When MnCo$_2$Ge (Cmmm) is calculated with N12, the electronic density of states near the Fermi level (within about 0.4 eV) is 0.487 states/eV per atom, the electron spin polarization in an energy window around E$_F$ is 42.91 % and the maximum atom-resolved spin moment is 2.975 μB. In the lab, MnCo2Ge (L21, Fm-3m) shows an ordered moment of 3.6 μB (for Mn).
When HfPd$_2$Ag (P4/mmm) is calculated with PBEsol, the ΔH$_f$ is -0.57 eV atom⁻¹.
We ran r2SCAN on the (11-20) surface of KOsF6 (R-3) (3.8 Å film) and found that its ionization potential (IP) is 7.76 eV.
When a neutral aluminum monovacancy in ZnAl (P4/nmm) (Zn-rich environment, 32 atoms per supercell) is calculated with LDA (remark: doubtful: it includes the strain energy of another functional's geometry), the formation energy E$_f$ is 0.66 eV.
When a neutral antimony monovacancy (site 1 of 6) in InGa$_7$As$_2$Sb$_6$ (P1) (32-atom supercell, elemental reference states) is calculated with PET-OMat-S (machine-learned potential), the formation energy E$_f$ is 2.42 eV.
We ran r2SCAN on La2CoCrO6 (R-3) (remark: doubtful: the moment doesn't fit the electron count, so bands are partly filled on this k-mesh) and found that its maximum atom-resolved spin moment is 2.991 μB.
We ran HSE06 on the (10-10) surface of EuCdSn (P63mc) (12.7 Å film) and found that its electron spin polarization in an energy window around E$_F$ is 27.67 % and its maximum atom-resolved spin moment is 7.092 μB.
We ran PBEsol on a neutral gallium-on-phosphorus antisite in GaAlPSb (P2/m) (supercell size: 32 atoms) (remark: doubtful) and found that its net spin magnetic moment per cell is 0.311 μB and its maximum atom-resolved spin moment is 0.028 μB.
We ran LDA on PdAg$_2$ (001) (I4/mmm) (d$_{slab}$ = 17.8 Å) and found that its vacuum work function is 4.87 eV.
We ran r²SCAN-L on Ba$_3$SnN (P6$_3$/mmc) and found that its electronic density of states near the Fermi level (within about 0.2 eV) is 0.989 states/eV per atom.
We ran SCAN+rVV10 on Ti$_{12}$Hf$_3$In (Imm2) (remark: doubtful: it includes the strain energy of another functional's geometry) and found that its Ti$_3$In–Ti$_3$Hf mixing energy (P63/mmc endmembers as reference) is 23.93 meV per atom.
We ran LDA on a neutral Br interstitial in CsGeBrI2 (P1) (30-atom cell, from the pure elements) (remark: doubtful: it includes the strain energy of another functional's geometry) and found that its formation energy E$_f$ is -0.39 eV.
When a cadmium-for-aluminum substitution (site 1 of 2) in HgAl$_2$S$_4$ (I$\bar{4}$) (substituted fraction x = 1/10) is calculated with HSE06, the calculated maximum gap around the Fermi energy is 2.744 eV, the calculated occupied-unoccupied gap is 0.000 eV, the net spin magnetic moment per cell is 1 μB and the maximum atom-resolved spin moment is 0.110 μB.
We ran BEEF-vdW on a neutral Pu vacancy in PuI3 (Cmcm) (24-atom cell) (remark: doubtful) and found that its electronic density of states near the Fermi level (within about 0.4 eV) is 1.395 states/eV per atom and its electron spin polarization in an energy window around E$_F$ is 84.03 %.
When Sc2NiAl4Ge2 (I4/mmm) is calculated with PET-OMat-S (machine-learned potential), the lowest zone-center optical phonon frequency (negative if imaginary) is 82.57 cm^-1.
When WAl (Fd-3m) is calculated with PET-OMAD-S (machine-learned potential), the ΔH$_f$ is 0.01 eV atom⁻¹.
We ran HSE06 on a nitrogen-for-oxygen substitution (site 2 of 4) in Sc$_3$AlO$_6$ (Cmc2$_1$) (substituted fraction x = 1/24) and found that its calculated maximum gap around the Fermi energy is 2.738 eV, its calculated occupied-unoccupied gap is 2.735 eV, its net spin magnetic moment per cell is 1 μB and its maximum atom-resolved spin moment is 0.516 μB.
When a sulfur-for-phosphorus substitution (site 3 of 4) in In$_4$Al$_3$P$_4$As$_3$ (Cm) (substituted fraction x = 1/12) is calculated with r2SCAN, the cell length a is 7.123 Å, the cell length b is 4.110 Å, the c-axis length is 23.62 Å, the average of the 4 shortest interatomic distances from the doping site is 2.569 Å and the change in cell volume per atom is 0.357 %.
We ran PBEsol on SnC (R$\bar{3}$m) and found that its electronic density of states near the Fermi level (within about 0.2 eV) is 0.146 states/eV per atom.
When Ga4SiGeTe2 (I-4) is calculated with PBEsol, the longitudinal acoustic velocity (polycrystalline average) is 4.351 km s⁻¹, the polycrystalline shear wave velocity is 2.464 km s⁻¹ and the Θ$_D$ (elastic) is 274.9 K.
When the (100) surface of Cs2AsF5 (I4mm) (6.6 Å film) is calculated with PBEsol, the ionization potential (IP) is 6.25 eV.
When an antimony-for-selenium substitution (site 2 of 2) in Se$_2$S (P2$_1$) (substituted fraction x = 1/24) is calculated with evGW0@r²SCAN, the calculated maximum gap around the Fermi energy is 1.304 eV and the calculated occupied-unoccupied gap is 1.304 eV.
We ran PBEsol+DMFT on a neutral sulfur monovacancy (3-fold site) in La$_4$MnOS$_6$ (P6$_3$mc) (supercell size: 24 atoms) (remark: not the ground state) and found that its largest paramagnetic-state d-shell local moment at long times is 4.766 μB and its maximum instantaneous local moment of a d shell is 4.792 μB.
We ran r2SCAN on LaPd$_6$Te$_2$ (Cm) and found that its electronic density of states near the Fermi level (within about 0.4 eV) is 0.472 states/eV per atom.
We ran LDA on the (100) surface of CaPdGa2Ge (I4mm) (4.1 Å film) and found that its calculated electronic band gap is 0.00 eV.
When Sc$_8$Hf$_2$Zr (110) (P$\bar{1}$) (d$_{slab}$ = 8.6 Å) is calculated with PBEsol, the surface energy per unit area is 1.60 J/m^2.
We ran PET-MAD-S 1.6 (machine-learned potential) on BaSr$_3$Pd$_2$Ag$_6$Ga$_8$ (Fmm2) (remark: doubtful: the cell and its end members may not have kept one structure) and found that its Ba$_2$PdAg$_3$Ga$_4$–Sr$_2$PdAg$_3$Ga$_4$ mixing energy (P$\bar{4}$m2 endmembers as reference) is 0.998 meV per atom.
We ran HSE06 on antipolar orthorhombic ZrO$_2$ (010) (d$_{slab}$ = 15.1 Å) and found that its ionization potential (IP) is 8.12 eV.
We ran PBEsol on a neutral Ga vacancy (3-fold site) in Ba2Sr3InGa5 (P-6m2) (33-atom cell) and found that its electronic density of states near the Fermi level (within about 0.4 eV) is 0.585 states/eV per atom.
When full-Heusler HfNi$_2$Sn (110) (Fm$\bar{3}$m) (d$_{slab}$ = 6.6 Å) is calculated with PBEsol, the electronic density of states near the Fermi level (within about 0.2 eV) is 0.812 states/eV per atom.
When MgHfZrPd (110) (P4mm) (d$_{slab}$ = 11.5 Å) is calculated with r²SCAN+SOC, the vacuum work function is 3.93 eV.
When Cu5Zn6 (Immm) is calculated with r2SCAN, the electronic density of states near the Fermi level (within about 0.4 eV) is 0.276 states/eV per atom.